{"compound": "BaPdS2", "system": "(110) film, about 11 Å thick, with Ca for the outermost Ba", "method": "TASK", "calculated band gap [eV]": 0.72}
{"compound": "MnN2Sc6Zn", "space_group": "R32", "method": "DFT (PBEsol)", "net magnetization [μB per atom]": 0.35}
{"compound": "Ca3GeNi7Si", "space_group": "R3m", "method": "r2SCAN meta-GGA", "B_0 [GPa]": 106}
{"compound": "Ir3S2Te4", "space_group": "C2/m", "method": "HSE06 hybrid DFT", "remark": "doubtful: it includes the strain energy of another functional's geometry", "formation energy from the elements [eV per atom]": -0.44}
{"compound": "Nb7AlB6", "space_group": "P-1", "system": "far pair", "method": "DFT (PBEsol)", "remark": "doubtful: the cell, or its vacuum, may be too small for this result", "pair interaction energy E_int (negative values indicate attraction) [eV]": -0.293}
{"compound": "Co4Pt5Zn", "space_group": "P4/mmm", "system": "Fe substituting for Pt (site 1 of 3), 20% Fe", "method": "HSE06 hybrid DFT", "near-Fermi-level density of states (DOS, window half-width ≈ 0.4 eV) [states/eV per atom]": 0.300, "spin polarization near E_F [%]": -33.50, "net magnetic moment of the simulation cell (spin only) [Bohr magnetons]": 12.67, "maximum site-projected spin moment [Bohr magnetons]": 3.262}
{"compound": "2H-barium nickelate", "space_group": "P63/mmc", "system": "O-site Br, 2.78% Br doping", "method": "DD-r2SCANH", "calculated maximum gap around the Fermi energy [eV]": 1.324, "net magnetic moment of the simulation cell (spin only) [Bohr magnetons]": 1, "maximum site-projected spin moment [Bohr magnetons]": 0.630}
{"compound": "antiperovskite Ba3SnO", "space_group": "Pm-3m", "system": "H substituting for O, 1 in 8", "method": "B3LYP", "net magnetic moment of the simulation cell (spin only) [Bohr magnetons]": 3, "maximum site-projected spin moment [Bohr magnetons]": 0.161}
{"compound": "AlCaGa2Mg", "space_group": "I-4m2", "system": "(100) slab, thickness t = 10.6 Å", "method": "MS0", "electron work function [eV]": 3.89}
{"compound": "Al3Pt2", "space_group": "P-3m1", "system": "Al-site Zn (11-fold site), substituted fraction x = 1/27", "method": "r2SCAN+rVV10", "remark": "doubtful", "substitutional energy [eV]": 0.90}
{"compound": "SbSc2Te", "space_group": "R-3m", "method": "HISS", "near-Fermi-level density of states (DOS, window half-width ≈ 0.2 eV) [states/eV per atom]": 0.399, "⟨v_F⟩ [10⁵ m/s]": 6.269}
{"compound": "AuHf2Pd2", "space_group": "Cmcm", "system": "(001) slab, thickness t = 9.7 Å", "method": "r2SCAN meta-GGA", "calculated band gap [eV]": 0.00}
{"compound": "ordered AlP0.2Sb0.8", "space_group": "Cm", "system": "P-site As, substituted fraction x = 1/5", "method": "HSE06 hybrid DFT", "remark": "doubtful: it includes the strain energy of another functional's geometry", "substitutional energy [eV]": 0.00}
{"compound": "Fe2IrAl3", "space_group": "P4/mmm", "method": "PBEsol+SOC", "near-Fermi-level density of states (DOS, window half-width ≈ 0.2 eV) [states/eV per atom]": 0.681, "maximum site-projected spin moment [Bohr magnetons]": 0.627, "maximum on-site orbital magnetic moment (absolute value) [Bohr magnetons]": 0.034}
{"compound": "BaGaGe2Pd", "space_group": "Fmm2", "method": "r2SCAN meta-GGA", "near-Fermi-level density of states (DOS, window half-width ≈ 0.4 eV) [states/eV per atom]": 0.366}
{"compound": "IrRuScZr", "space_group": "F-43m", "system": "Sc-site Nb, substituted fraction x = 1/8", "method": "r2SCAN+SOC", "substitutional energy [eV]": 1.74}